Calculated properties

## Rh2WO6 (space group P4_2/mnm)
B3LYP results
theoretical least direct gap: 1.70 eV
density: 8.13 g/cm³
energy above competing phases: 2 meV/atom

## Si3As16 (space group I-42d)
HSE06 hybrid DFT results
theoretical least direct gap: 2.60 eV

## TcAs4 (space group P-1)
HSE06 hybrid DFT results
theoretical least direct gap: 1.08 eV
theoretical band gap with spin-orbit coupling: 0.95 eV
energy above competing phases: 10 meV/atom

## CuHgO2 (space group C2/m)
HSE06 hybrid DFT results
theoretical least direct gap: 2.53 eV
density: 8.45 g/cm³
energy above competing phases: 20 meV/atom